Task: estimate the RPBE on r2SCAN geometries result for Sb diffusion by exchange with a vacancy in C1 W1 (P-6m2) (substitutional on the W site, paired with V_W) (remark: the same calculation in r2SCAN missed its lab check).
Answer: activation energy for diffusion with a frozen-in vacancy concentration 3.31 eV

Q: What does B3LYP-D4/C-PCM with no outer waters give for the Ge(C2H2O3)(OH)4²⁻ ion in water solution (octahedral, singlet, ligand bound by 1 alcohol O and 1 carboxyl O; ligand, in any protonation state: glycolate)?
A: The distance from the most positive H to its bonded O atom is 0.968 Å, the ZPE is 255.7 kJ/mol and the number of atoms directly bonded to the germanium atom is 6.

Q: What does r2SCAN with half a core hole give for an O atom (of a hydroxyl; neighbours Ga at 1.87 Å (which has 4 O), In at 2.19 Å (5 O); H at 0.999 Å; 1.0 Å from the defect) at interstitial H (charge +1; as a hydroxyl; nearest metals Ga at 2.4 Å, In at 2.6 Å, Ga at 2.7 Å, Ga at 2.9 Å and Ga at 3.0 Å) in non-crystalline In-Ga oxide of metal composition In:Ga = 1:5 (broadening = 1 eV, energy calibrated to expt. ZnO peak) (remark: such values missed their lab check; a learned potential made the glass)?
A: The O K-edge onset energy (σ = 0.25 Mb) is 533.66 eV, the normalized first moment of the O K-edge XAS spectrum over 528–548 eV is 540.37 eV, the location of the 1st of 3 maxima in the O K-edge absorption cross-section is 535.8 eV, the energy position of oxygen K-edge XANES peak 2 of 3 is 541.0 eV and the energy position of peak 3 of 3 in the O K-edge absorption spectrum is 546.0 eV.

Task: estimate the r2SCAN meta-GGA result for an O atom (bonded to 2 Ga and 1 Zn; 3.85 Å from the defect) at interstitial H (charge +1; as a hydroxyl; nearest metals Ga at 2.3 Å, Zn at 2.4 Å, Zn at 2.8 Å, Ga at 3.0 Å and Ga at 3.3 Å) in amorphous Ga-Zn oxide (Ga:Zn = 5:1) (remark: not checked against measurements; a learned potential made the glass; without the cell's charged background, about 0.2 eV higher per unit of positive charge; with the core hole its sign may differ).
Answer: O 1s XPS binding energy shift (initial-state approximation) referenced to the mean of all O sites in the defect-free film 0.03 eV and change in the atom's initial-state O 1s binding energy on introducing the defect 0.50 eV